Simulation summary

Al5As4Sb (I-4m2), +1% biaxial strain in the (001) plane, other dimensions held
functional: DFT (PBEsol)
remark: without LO-TO splitting
highest Γ-point phonon frequency: 365 cm^-1